DFT results

PBE gives Li2Co3NbO8 in P63mc (+1.2% uniaxial strain along [11-20]) a strain energy of 0.813 meV per atom and a uniaxial stress σ (positive in tension) of 2.431 GPa.